Computed values

Compound; Case; Method; Result
gaseous SeOF; name: fluorooxoselenium; ωB97X-D3(BJ); "Hirshfeld charge on the Se atom 0.46 e; Hirshfeld charge on the O atom -0.28 e; Hirshfeld charge on the F atom -0.18 e; Hirshfeld spin population on the Se atom 0.57; Hirshfeld spin population on the O atom 0.39; Hirshfeld spin population on the F atom 0.05"
gaseous Se(iPr); name: isopropylselenium; ωB97X-D3(BJ); "Hirshfeld charge on the Se atom 0.00 e; Hirshfeld charge on the isopropyl ligand 0.01 e; Hirshfeld spin population on the Se atom 0.91; Hirshfeld spin population on the isopropyl ligand 0.09"
gaseous SeMe(iPr); name: isopropyl(methyl)selenium; ωB97X-D3(BJ); "Hirshfeld charge on the Se atom -0.02 e; Hirshfeld charge on the methyl ligand 0.01 e; Hirshfeld charge on the isopropyl ligand 0.01 e"
gaseous SeH(NH2)⁻; doublet, in loosely held pieces, anion of: amidohydridoselenium; ωB97X-D3(BJ); "Hirshfeld charge on the Se atom -0.81 e; Hirshfeld spin population on the Se atom 0.00"